Simulation summary

| Compound | Space group | System | Functional | Remark | Result |
|---|---|---|---|---|---|
| Hf6C | No. 162 | - | r2SCAN+SOC | doubtful: the average over energy may be far from the value at the Fermi level itself, and can even change the other way | electronic DOS in a window of about ±0.4 eV centered on the Fermi energy 0.701 states/eV per atom |
| Sc5As4Se | No. 87 | - | r2SCAN+SOC | - | electronic DOS in a window of about ±0.4 eV centered on the Fermi energy 0.229 states/eV per atom |
| Pd9CrTa2 | No. 123 | neutral antisite Cr on the Ta sublattice, 24 atoms per supercell | DFT (PBEsol) | - | electronic DOS in a window of about ±0.4 eV centered on the Fermi energy 0.574 states/eV per atom; degree of spin polarisation around EF 69.47 %; net μ_spin per cell 10.02 μB; largest on-site spin moment 3.363 μB |
| Sr2In | P31m | Ag substituting for In (6-fold site), 1 in 9 | r2SCAN+D3(BJ)-ATM | - | electronic DOS in a window of about ±0.4 eV centered on the Fermi energy 0.867 states/eV per atom |
| Al4RhYGe2 | No. 166 | - | hybrid DFT (HSE06) | - | electronic DOS in a window of about ±0.4 eV centered on the Fermi energy 0.207 states/eV per atom |
| GaRhO4 | No. 109 | - | DFT (LDA) | - | electronic DOS in a window of about ±0.4 eV centered on the Fermi energy 0.522 states/eV per atom |
| NiGeP3 | No. 9 | neutral interstitial B, 30 atoms per supercell | hybrid DFT (HSE06) | - | electronic DOS in a window of about ±0.4 eV centered on the Fermi energy 0.249 states/eV per atom |
| MoSi2-type PdTi2 | - | Sb substituting for Pd, site fraction 1/9 | AM05 | - | electronic DOS in a window of about ±0.4 eV centered on the Fermi energy 0.895 states/eV per atom |
| Al2CoHf | No. 123 | Zr substituting for Hf, site fraction 1/8 | DFT (r2SCAN) | - | electronic DOS in a window of about ±0.4 eV centered on the Fermi energy 0.508 states/eV per atom; largest on-site spin moment 0.863 μB |
| RuCo6 | R-3m | Fe substituting for Co (site 3 of 3), 4.17% Fe | DFT (PBEsol) | - | electronic DOS in a window of about ±0.4 eV centered on the Fermi energy 1.259 states/eV per atom; degree of spin polarisation around EF -39.44 %; net μ_spin per cell 36.82 μB; largest on-site spin moment 2.567 μB |
| Ru12Sc2P7 | No. 174 | - | r2SCAN+SOC | - | electronic DOS in a window of about ±0.4 eV centered on the Fermi energy 0.491 states/eV per atom |
| Ba2TiRuO6 | P4/mmm | neutral O vacancy (next to 2 Ru), 40-atom cell | DFT (r2SCAN) | - | electronic DOS in a window of about ±0.4 eV centered on the Fermi energy 0.241 states/eV per atom; degree of spin polarisation around EF -4.02 %; net μ_spin per cell 5.62 μB; largest on-site spin moment 1.308 μB |